Simulation summary

| Formula | Space group | Functional | Remark | Electronic density of states near the Fermi level (within about 0.2 eV) [states/eV per atom] | Fermi velocity averaged over the Fermi surface [10⁵ m/s] |
|---|---|---|---|---|---|
| Ge2Si | #139 | rev-vdW-DF2 | doubtful: the k-mesh, or the interpolation on it, may be too coarse | 0.442 | 11.06 |